First-principles data

compound; case; functional; remark; Bader atomic charge q(Zn) in the electronic ground state [e]; atoms-in-molecules (AIM) charge on Zn with the core vacancy present and its charge counted [e]
hydroxylated wurtzite ZnO(0001), with 5.6 bridging OH per nm²; "surface Zn atom (bonded to 3 O, and to O of the adsorbate; 1.3 Å below the adsorbate-free surface's top heavy atom) beside intact adsorbed MeOH, coverage 0.92 per nm²"; r²SCAN on r²SCAN+rVV10 geometries; "the slab has an unscreened polarization field; a bond of the surface opens"; 1.29; 1.87
bare amorphous InGaZnO4 substrate; "surface Zn atom (bonded to 3 O, and to N of the adsorbate; 1.5 Å below the adsorbate-free surface's top heavy atom) beside intact adsorbed Zr(NMe2)4, θ = 0.86 nm⁻²"; r²SCAN on r²SCAN+rVV10 geometries; "one small patch, and a learned potential made the glass; partly dissociated, with a bond stretched by over 18%"; 1.23; 1.80